HSE06 predicts that the Ge-Al pair (Ge_Si–Al_Si) in 4H-silicon carbide in P6_3mc, No. 186 (4H polytype, charge 0, spin 1/2, on the hexagonal site of Si and the hexagonal site of Si, about C1 symmetry, nucleus: C with 4 Si at 1.89 to 1.90 Å, 3.0 Å from the atom with the most spin) (remark: probably depends on the cell's size) has an isotropic ¹³C hyperfine coupling a of 6.91 MHz, an axial ¹³C hyperfine coupling b (A∥ = a + 2b) of 9.35 MHz, a net spin on the atom (in its Voronoi cell) of 0.083 electrons, a net s spin on the atom (in its PAW sphere) of 0.003 electrons and a net p spin on the atom (in its PAW sphere) of 0.052 electrons.
r²SCAN on HSE06 geometries predicts that the O-N pair (O_C–N_C) in carbon (C) in Fd-3m, No. 227 (charge 0, spin 1/2, about Cs symmetry, nucleus: C with 4 C at 1.47 to 1.55 Å, 1.47 Å from the atom with the most spin, mean of 2 alike) (remark: in a test radical the isotropic part was over 25% off the all-electron value) has an isotropic ¹³C hyperfine coupling a of -30.4 MHz and an axial ¹³C hyperfine coupling b (A∥ = a + 2b) of 1.06 MHz.